Calculated properties

| compound | symmetry | system | experiment | functional | result |
|---|---|---|---|---|---|
| hexagonal WC | No. 187 | - | bulk modulus = 384 GPa (WC-type (Bh), given as compressive modulus) | r2SCAN | bulk modulus K 399 GPa |
| wurtzite GaN | P63mc | +2% uniaxial strain along [0001] | unstrained GaN (2H, P63mc): band gap = 3.4 eV | GW (G₀W₀@PBE) | calculated bandgap 2.9 eV |